Computed values

Task: estimate the r²SCAN result for Ti$_{5}$BBi$_{3}$ (P6$_{3}$/mcm, No. 193).
Answer: R at λ = 450 nm 47 %, R at λ = 550 nm 48 %, R at λ = 633 nm 54 % and R at λ = 650 nm 55 %

Task: estimate the r²SCAN result for YScPt4In2 (P-6m2).
Answer: EFG V$_{zz}$ (In) 17.3 ×10²¹ V/m², electric field gradient asymmetry η at the indium nucleus 0.00, magnitude of e²qQ/h at the In site 323 MHz and highest zero-field quadrupole resonance frequency of the In nuclei 53.8 MHz

Task: estimate the r²SCAN + spin-orbit coupling result for Tl2SnF4 (P21/m).
Answer: magnitude of the valence-band spin splitting 0.00 meV, VB spin-splitting coefficient α 0.00 eV Å, spin splitting of the conduction band 0.00 meV and spin-splitting parameter α of the conduction band 0.00 eV Å

Task: estimate the r²SCAN result for Sr$_{2}$CaCu$_{4}$O$_{8}$ (Cmmm, No. 65).
Answer: 3d-projected electron count per Cu site in the occupied bands 9.1, occupied Cu 3d band centre relative to E$_{F}$ -3.02 eV, 2p-projected electron count per O site in the occupied bands 5.2 and occupied O 2p band centre relative to E$_{F}$ -3.09 eV

Task: estimate the HSE result for NaTi2O2(AsO4) (C2/c).
Answer: computed VBM–CBM gap 4.27 eV

Q: What does r²SCAN give for SrCu$_{2}$Sn$_{2}$ (I4/mmm, No. 139)?
A: The interband imaginary permittivity ε″ at 0.5 eV is 26, the interband imaginary permittivity ε″ at 0.75 eV is 13, the interband imaginary permittivity ε″ at 1 eV is 11, the interband imaginary permittivity ε″ at 1.25 eV is 8.4, the interband imaginary permittivity ε″ at 1.5 eV is 7.2 and the interband imaginary permittivity ε″ at 2 eV is 12.

Task: estimate the r²SCAN result for Ca(OH)Cl (P6$_{3}$mc, No. 186).
Answer: mean Bader charge on calcium atoms 1.62 e, mean Bader charge on oxygen atoms -1.37 e, mean Bader charge on hydrogen atoms 0.57 e and mean Bader charge on chlorine atoms -0.82 e

Q: What does r²SCAN+rVV10 give for HfZr$_{3}$Se$_{8}$ (R-3m, No. 166)?
A: The 5d-projected electron count per Hf site in the occupied bands is 2.7, the 4d-projected electron count per Zr site in the occupied bands is 2.7, the 4p-projected electron count per Se site in the occupied bands is 4.5 and the occupied Se 4p band center relative to the valence band maximum is -2.48 eV.

Task: estimate the r²SCAN result for NaCrSnS$_{4}$ (Pm, No. 6).
Answer: mean Bader charge on sodium atoms 0.88 e, mean Bader charge on chromium atoms 1.43 e, mean Bader charge on tin atoms 1.71 e and mean Bader charge on sulfur atoms -1.00 e

Q: What does r²SCAN+rVV10 give for La6SbAs3Se2 (C2/m)?
A: The mean Bader charge on lanthanum atoms is 1.63 e, the mean Bader charge on antimony atoms is -1.64 e, the mean Bader charge on arsenic atoms is -1.76 e and the mean Bader charge on selenium atoms is -1.42 e.

Task: estimate the r²SCAN result for Zr$_{3}$RhPt$_{2}$Zn$_{2}$Al (Amm2, No. 38).
Answer: density of states at the Fermi energy including spin-orbit interaction 0.57 per eV per atom and cohesive energy E$_{c}$ including the spin-orbit interaction 5.22 eV/atom

Task: estimate the r²SCAN result for SrRhP (P2$_{1}$3, No. 198).
Answer: EFG V$_{zz}$ (P) 1.94 ×10²¹ V/m² and electric field gradient asymmetry η at the phosphorus nucleus 0.00